Calculated properties

We ran B3LYP-D4/C-PCM on the first intermediate in the aqueous cleavage of the B-N bond of B(OH)2-NHBH2 (a cluster model of boron nitride) by water (3 further explicit waters, in pure water, associative path; at this point: adduct) (remark: a structure keeps a stray imaginary mode) and found that its B–N distance to the leaving group is 1.516 Å.